Simulation summary

amorphous In-Ga-Zn oxide (In:Ga:Zn = 2:3:1), O atom (bonded to 3 In and 1 Zn; 3.15 Å from the defect) at an O vacancy (charge 0; the missing O was bonded to 2 In, 1 Ga and 1 Zn; nearest metals Ga at 1.6 Å, In at 1.7 Å, Zn at 2.1 Å, In at 2.5 Å and In at 3.5 Å) | r2SCAN (remark: not checked against measurements; a learned potential made the glass; with the core hole its sign may differ) | O 1s binding energy shift in the initial-state approximation, relative to the O mean in the pristine film -0.24 eV | initial-state O 1s core-level binding energy shift relative to the same atom in the defect-free structure -0.03 eV